When NaNbO2 [R-3m, no. 166] is calculated with PBEsol, the shear modulus G is 76 GPa and the modulus of elasticity is 194 GPa. We ran r²SCAN on a dilute Cu dopant in FeCo2Ni [P4/mmm, no. 123] and found that its dilute heat of solution of Cu is 0.32 eV, its solution enthalpy ΔH_sol of Cu at the solid solubility limit is 0.32 eV, its ΔV per Cu atom is 1.1 Å^3 and its heat of solution at saturation minus that from the element is 0.00 eV. When GeNb6O16 [C2/c, no. 15] is calculated with r²SCAN, the ⟨γ⟩_Wulff is 0.58 J/m2, the area fraction of the dominant facet family in the Wulff shape is 49 %, the Wulff shape flatness is 2.1, the crystal elongation from the Wulff construction is 1.01, the equilibrium morphology sphericity is 0.82 and the 5 nm particle formation energy is -2.681 eV per atom. When a (103)-oriented RhTi2Te4 surface [C2/m, no. 12] is calculated with r²SCAN, the specific surface energy is 0.35 J/m2. We ran r²SCAN on a (310)-oriented ThPdSn surface [F-43m, no. 216] and found that its specific surface energy is 1.39 J/m2. When Cs6Pb5InBr18 [P-1] is calculated with r2SCAN+rVV10, the V/N is 38.9 Å³/atom. We ran HSE06 on MnCo7As24 [R-3, no. 148] and found that its theoretical band gap is 0.00 eV. When CsHfTe2 [R-3m, no. 166] is calculated with r2SCAN+rVV10, the V/N is 33.5 Å³/atom. When Li2SrS2 [Pnma, no. 62] is calculated with r²SCAN, the calculated density is 2.86 g/cm3, the decomposition energy (negative if stable) is 70 meV/atom and the energy of cohesion is 3.99 eV per atom. When BaCa2O3 [P-3m1, no. 164] is calculated with HSE06, the theoretical band gap is 3.85 eV. When a (001)-oriented NiV2MoO9 surface [C2/m, no. 12] is calculated with HSE06, with the vacuum from r2SCAN+rVV10, the electron affinity χ of the lowest-energy surface calculated with HSE06 is 6.39 eV. When Li6MgTe4 [P-4m2, no. 115] (ion: H, by: interstitial, charge: 0, directions: 1) is calculated with a learned potential (on structures that it relaxed and DFT didn't), the interstitial hydrogen diffusion barrier (MLIP, neutral supercell, easiest path) is 0.14 eV.